DFT results

## VN (vanadium(III) nitride) (#187), Zn diffusion by exchange with a vacancy, substitutional on the N site, paired with V_N
r2SCAN results
remark: this method missed its lab check; an upper bound; a structure wasn't relaxed in its final electronic state
diffusion activation energy at constant vacancy concentration: 2.72 eV

## gas-phase ion-pair formation e⁻ + BCl2(hmds) → BCl2⁻ + hmds⁺ (rearranged) + e⁻, hmds: bis(trimethylsilyl)amido
ωB97M-V//ωB97X-D3(BJ) results
remark: not checked against measurements
reaction threshold energy from thermochemistry at 0 K: 9.86 eV

## bare WO3(001) in the monoclinic phase, reaction WF6 → WF5* + F* (dissociative adsorption), 1.08 nm² slab cell
HSE06-D3(BJ)//r2SCAN+rVV10 results
remark: r2SCAN+rVV10 missed its lab check on barriers
activation energy with respect to the adsorbed reactant: 0.75 eV
saddle-point energy relative to the separated reactants: 0.07 eV
backward reaction barrier: 0.38 eV
overall activation energy, largest rise from any state to a later one: 0.75 eV

## hydroxylated α-cristobalite SiO2(101) (single silanols, 4.9 OH/nm²), Hf atom (in a molecule with no bond to the surface; bonded to 12 C) of intact adsorbed HfCp2Me2, 0.61 nm⁻² coverage
r2SCAN+rVV10 results
distance from Hf to its nearest bonded C neighbour: 2.24 Å
longest Hf–C bond length: 2.55 Å
height relative to the topmost heavy atom of the surface before adsorption: 3.0 Å

## a-InGaZnO (In:Ga:Zn = 1:3:6), In atom (with a share of the trapped electrons; neighbours O at 2.14, 2.16 and 2.26 Å; nearest metal Zn at 2.56 Å; 3.63 Å from the defect) at interstitial H (charge -1; as a hydroxyl; nearest metals Zn at 2.3 Å, Zn at 2.4 Å, Ga at 2.6 Å, Zn at 2.6 Å and In at 3.0 Å)
LAK ΔSCF on r2SCAN geometries results
remark: not checked against measurements; a learned potential made the glass; metals trap two of the electrons, and in HSE06 such forms are almost never as stable as charge +1; includes a lasting rearrangement of the glass; without the cell's charged background, about 0.2 eV higher per unit of positive charge
In 3d binding energy relative to the average for indium in the defect-free film: -0.11 eV

## W (wolfram) (#229), randomly distributed substitutional Ta on W sites, 25.0 defects per 100 lattice sites
r2SCAN on PBEsol geometries results
g(EF), electronic density of states per atom at the Fermi level: 0.33 states/(eV atom)

## 2nd TS of Al-Sb scission in AlSb wet etching (etchant H3PO4, water solvent, cluster model Al(OH)2(H2O)-SbH2), 3 further explicit waters, etchant at 1 mol/L, a path on which the metal first binds the new group; at this point: Al-Sb breaks
B3LYP-D4/C-PCM results
magnitude of the imaginary frequency ν‡: 100 cm-1

## aminated (001) surface of monoclinic HfO2 with 3.8 bridging NH2 and 3.8 bridging OH groups per nm², O atom (bonded to N of the surface) of reacted O3 (split into HO2 (with H from the slab, on Hf) and H2NO (with NH2 from the slab, with no bond to the surface)), 0.95 nm⁻² coverage
r2SCAN+rVV10 results
remark: the surface is metastable, as it has a lower form; other products may be lower
r(O_ads–N_surf): 1.22 Å
height relative to the topmost heavy atom of the surface before adsorption: 2.5 Å